DFT results

Crystal, Symmetry, System, Theory, Remark, γ_surf [J/m2]
VMnB2, No. 38, (111) facet, DFT-r2SCAN, -, 2.87
tetragonal W5Si3, -, (321) facet, DFT-r2SCAN, -, 2.58
CdZnSnSb2Se, No. 156, (01-11) facet, r²SCAN+rVV10, -, 0.56
cubic BAs, -, (210) facet, DFT-r2SCAN, may be polar, 1.83